DFT-r2SCAN gives kuksite (Pb₃Zn₃TeO₁₄P₂) a number of 3p electrons per phosphorus atom in filled states of 1.0, a mean energy of the filled phosphorus 3p states measured from the valence band edge of -4.99 eV, a number of 5s electrons per tellurium atom in filled states of 0.7, a mean energy of the filled tellurium 5s states measured from the valence band edge of -9.36 eV, a number of 5p electrons per tellurium atom in filled states of 1.2 and a mean energy of the filled tellurium 5p states measured from the valence band edge of -5.13 eV.